orthorhombic (Pca2_1) Hf₀.₅Zr₀.₅O₂(111) ferroelectric capacitor with Ru(0001) electrodes at zero bias, 6 cation planes thick, ordered alloy, hcp Ru strained to fit the film, abrupt single-domain model, polarization counted from cubic fluorite, with 1/2 F added for each outermost cation at its top interface, polarized away from the top interface, at the interface that the polarization points away from by r²SCAN+rVV10 (remark: not checked against measurements) => areal density of contacts between oxygen in the film and ruthenium in the electrode 13.3 per nm², min. contact length (film O to electrode Ru) 2.02 Å, average O(film)–Ru(electrode) contact distance 2.10 Å, areal density of contacts between zirconium in the film and ruthenium in the electrode 4.4 per nm², min. contact length (film Zr to electrode Ru) 3.64 Å, average Zr(film)–Ru(electrode) contact distance 3.72 Å